Within DD-PBE0 on HSE06 geometries, the H–F complex (H_i–F_O) in baddeleyite (ZrO2) (charge +1, spin 1/2, on the O site with 3 Zr at a mean 2.09 Å, about C1 symmetry, nucleus: Zr with 7 O at 2.07 to 2.31 Å, 3.31 Å from the atom with the most spin) (remark: hardly checked against measurements for such a metal; this charge is never the stable one; much of the isotropic part may be the PAW potential's error; the isotropic part is numerically unsure by about 3 MHz; the orbital term is left out, and may be large; the isotropic part lacks core polarization) is found to have an isotropic component of the ⁹¹Zr hyperfine tensor of 10.4 MHz.